Within r2SCAN, AlZr<sub>3</sub> in Pmm2 is found to have a density of 5.817 g/cm³, a mean distance to the nearest neighbour of 3.056 Å, a lattice constant a of 3.149 Å, a lattice constant b of 5.067 Å, a lattice constant c of 5.379 Å and a mean distance from the Al site to its 12 nearest neighbours of 3.112 Å. In experiments on AlZr3 (Pm-3m), the density is 5.971 g/cm³ (X-ray density).
BaZnSnSi<sub>2</sub> in I-4m2 was studied in r2SCAN, where its density equals 5.328 g/cm³, its mean distance to the nearest neighbour equals 2.759 Å, its lattice constant a equals 4.930 Å, its lattice constant c equals 9.683 Å and its mean distance from the Sn site to its 4 nearest neighbours equals 2.745 Å.
Hg<sub>4</sub>CdS<sub>5</sub> in I-4m2 was studied in r2SCAN, where its density equals 6.891 g/cm³, its mean distance to the nearest neighbour equals 2.560 Å, its lattice constant a equals 4.191 Å, its lattice constant c equals 29.51 Å and its mean distance from the Hg site to its 4 nearest neighbours equals 2.567 Å.
Within r2SCAN, L12 TiCo3 in Pm-3m (+0.75% biaxial strain in the (001) plane) (remark: doubtful) is found to have a density of 8.071 g/cm³, a mean distance to the nearest neighbour of 2.529 Å, a shortest distance from Ti to its first shell of neighbours of 2.529 Å, a longest distance from Ti to its first shell of neighbours of 2.555 Å and a strain normal to the (001) plane of -1.258 %.
Within r2SCAN, RbHgP in P4/nmm is found to have a density of 6.192 g/cm³, a mean distance to the nearest neighbour of 3.008 Å, a lattice constant a of 4.599 Å, a lattice constant c of 8.041 Å and a mean distance from the Hg site to its 4 nearest neighbours of 2.777 Å.
HfAg5 in P4/mmm was studied in r2SCAN, where its density equals 11.05 g/cm³, its mean distance to the nearest neighbour equals 2.902 Å and its mean distance from Hf to its 12 nearest neighbours equals 2.988 Å.
Within r2SCAN, Mg<sub>2</sub>Zn<sub>5</sub>Te<sub>7</sub> in R3m is found to have a density of 5.015 g/cm³, a mean distance to the nearest neighbour of 2.673 Å, a lattice constant a of 4.378 Å, a lattice constant c of 75.93 Å and a mean distance from the Te site to its 4 nearest neighbours of 2.692 Å.
Within PBEsol, Mg2VO4 in C2/m is found to have a density of 3.423 g/cm³, a mean distance to the nearest neighbour of 1.912 Å, a lattice constant a of 10.89 Å, a lattice constant b of 3.156 Å, a lattice constant c of 4.913 Å and a β of the conventional cell of 109.9 °. Experiment gives Mg2VO4 (spinel, Fd-3m) a density of 3.66 g/cm³ (X-ray density).
Within r2SCAN, BaRh<sub>2</sub>Mg<sub>3</sub> in P6/mmm is found to have a density of 5.220 g/cm³, a mean distance to the nearest neighbour of 2.815 Å, a lattice constant a of 6.284 Å, a lattice constant c of 3.870 Å and a mean distance from the Mg site to its 8 nearest neighbours of 2.897 Å.
MgO in P63/m was studied in r2SCAN, where its density equals 2.353 g/cm³, its mean distance to the nearest neighbour equals 1.924 Å, its lattice constant a equals 7.645 Å, its lattice constant c equals 3.371 Å and its mean distance from the Mg site to its 4 nearest neighbours equals 1.974 Å. Experimentally, MgO (magnesia, Fm-3m) has a density of 3.58 g/cm³.
Within r2SCAN, Hf2Ta2CN3 in P4mm is found to have a density of 14.26 g/cm³, a mean distance to the nearest neighbour of 2.200 Å, a lattice constant a of 3.159 Å, a lattice constant c of 9.022 Å and a mean distance from the Ta site to its 6 nearest neighbours of 2.241 Å.
Within PBEsol, SO2 in Ama2 is found to have a density of 2.411 g/cm³, a mean distance to the nearest neighbour of 1.524 Å, a lattice constant a of 4.815 Å, a lattice constant b of 7.821 Å, a lattice constant c of 4.685 Å and a mean distance from the S site to its 3 nearest neighbours of 1.600 Å. Experimentally, SO2 (phase not stated) has a density of 1.9 g/cm³.
Fr<sub>2</sub>Na<sub>3</sub>I<sub>2</sub>Br<sub>3</sub> in C2/m was studied in r2SCAN, where its density equals 4.225 g/cm³, its mean distance to the nearest neighbour equals 3.133 Å, its lattice constant a equals 16.65 Å, its lattice constant b equals 4.909 Å, its lattice constant c equals 11.76 Å and its β of the conventional cell equals 124.5 °.
Ba<sub>2</sub>FeTaO<sub>6</sub> in Fm-3m was studied in r2SCAN (remark: not the ground state), where its density equals 7.546 g/cm³, its mean distance to the nearest neighbour equals 2.179 Å, its lattice constant a equals 8.116 Å and its mean distance from the Fe site to its 6 nearest neighbours equals 2.059 Å.
Within r2SCAN, zinc-blende AlSb ((110)-plane biaxial strain: +1.6%) is found to have a density of 4.085 g/cm³, a mean distance to the nearest neighbour of 2.688 Å, a shortest distance from Sb to its first shell of neighbours of 2.688 Å, a longest distance from Sb to its first shell of neighbours of 2.708 Å and a strain normal to the (110) plane of -0.894 %. In experiments on unstrained AlSb (cubic, F-43m), the density is 4.26 g/cm³ (298 K).
Within r2SCAN, Ba<sub>3</sub>CdO<sub>4</sub> in Cmmm is found to have a density of 6.268 g/cm³, a lattice constant a of 7.654 Å, a lattice constant b of 10.32 Å, a lattice constant c of 3.946 Å and a mean distance from the Cd site to its 6 nearest neighbours of 2.643 Å.